crystal  space group  functional  resistivity times mean free path along worst axis [×10⁻¹⁶ Ω m²]
Mg8PtIn2  No. 71  DFT (r2SCAN)  17.2